First-principles data

BaMg6Si2 (space group P4/mmm)
functional: DFT-r2SCAN
density ρ: 2.67 g/cc
E_hull (compound itself excluded from the hull): 34 meV/atom
E_coh per atom: 2.61 eV/atom
total DOS at the Fermi energy: 0.29 per eV per atom